Simulation summary

PdCs₂Se₂ (Immm, No. 71) by DFT-r2SCAN -> hole mass (harmonic mean over directions) 1.217 m_e
beta-HfBaP₂O₈ by DFT-PBEsol (remark: doubtful) -> hole mass (harmonic mean over directions) 2.019 m_e